Calculated properties

With r2SCAN+rVV10, we obtain for polar orthorhombic (Pca21) Hf0.25Zr0.75O2 with Al on 12.5% of the cation sites and compensating vacancies on 3.12% of the O sites (stress-free, one quasi-random Zr21Hf7Al4O62 cell, single domain, axis 1 the long one and 3 along the polarization as counted from fluorite) (remark: not checked against measurements; a more distorted form of the stress-free polar phase is lower) an elastic constant C44 of 76 GPa, an elastic constant C55 of 44 GPa and an elastic constant C66 of 84 GPa.
Calculations on polar orthorhombic (Pca21) HfO2 with Y on 6.25% of the cation sites and P on 6.25% of the cation sites (stress-free, one quasi-random Hf28Y2P2O64 cell, single domain, axis 1 the long one and 3 along the polarization as counted from fluorite) with r2SCAN+rVV10 (remark: not checked against measurements) yield an elastic constant C44 of 62 GPa, an elastic constant C55 of 34 GPa and an elastic constant C66 of 84 GPa.
With DFT (PBEsol), we obtain for polar orthorhombic (Pca21) HfO2 with La on 6.25% of the cation sites and compensating vacancies on 1.56% of the O sites ((111) film at +3% biaxial strain, one quasi-random Hf30La2O63 cell, single domain, axis 1 the long one and 3 along the polarization as counted from fluorite) (remark: not checked against measurements) an elastic constant C44 of 70 GPa, an elastic constant C55 of 21 GPa and an elastic constant C66 of 69 GPa.
Calculations on Gd-doped polar orthorhombic ZrO2 (Pca2₁) with Gd on 12.5% of cation sites and charge-compensating vacancies on 3.12% of O sites ((001) film at +2% biaxial strain, one quasi-random Zr28Gd4O62 cell, single domain, axis 1 the long one and 3 along the polarization as counted from fluorite) with r2SCAN+rVV10 (remark: not checked against measurements; a more distorted form of the stress-free polar phase is lower) yield an elastic constant C44 of 69 GPa, an elastic constant C55 of 55 GPa and an elastic constant C66 of 83 GPa.